Calculated properties

Compound & Symmetry & Functional & Magnitude of C$_Q$(Cr) [MHz] & Highest pure quadrupole resonance frequency of chromium [MHz] \\
\hline
gadolinium chromite & Pnma, no. 62 & r2SCAN+U & 2.38 & 1.35 \\